{"compound": "orthorhombic Te₆O₁₁Br₂", "space_group": "Cmcm, no. 63", "system": "substitutional bismuth impurity at the tellurium site (Bi_Te) (3-fold site), substituted fraction x = 1/12", "method": "r²SCAN+D3(BJ)", "ΔE_sub [eV]": 0.3}